Simulation summary

Ca + Ca system (two neutral atoms in free space), lowest state identified, spin-unrestricted SCF by scalar-relativistic r2SCAN => difference between the numbers of majority- and minority-spin electrons at 1.2 Å 2, difference between the numbers of majority- and minority-spin electrons at 1.3 Å 2, difference between the numbers of majority- and minority-spin electrons at 1.4 Å 2, difference between the numbers of majority- and minority-spin electrons at 1.5 Å 2, difference between the numbers of majority- and minority-spin electrons at 1.6 Å 2, difference between the numbers of majority- and minority-spin electrons at 1.8 Å 2
TiN, He interstitial (He_{i}), at the lowest point of the migration energy curve by GGA-PBEsol (remark: not checked against measurements) => trace of the relaxation volume tensor 5.6 Å^3
Mo(C6H6)2 adsorbed on Mo(110) already carrying 9.1 O adatoms per square nanometre, cell cross-section 1.75 nm^2 by r2SCAN+rVV10//rev-vdW-DF2 (remark: the same calculation in rev-vdW-DF2 missed its lab check on clean surfaces) => E_ad (negative = bound) -2.10 eV, shift in adsorption energy vs. the clean surface (positive if weaker) 0.17 eV
a-InGaZnO (In:Ga:Zn = 2:1:3), O atom (neighbours Zn at 1.93 Å (which has 4 O), Zn at 2.01 Å (4 O), In at 2.13 Å (6 O), Zn at 2.14 Å (4 O); H at 2.17 Å; 2.17 Å from the defect) with the most spin in its sphere at interstitial H (charge 0; as H on metal; nearest metals Zn at 1.6 Å, Zn at 1.7 Å, Zn at 1.9 Å, Zn at 3.2 Å and Zn at 3.2 Å) by r²SCAN (remark: a learned potential made the glass; the structure isn't a minimum in HSE06; this form is never the stable one in HSE06) => s contribution to the local spin moment in the PAW sphere 0.006 electrons, atomic p spin population (PAW sphere) 0.144 electrons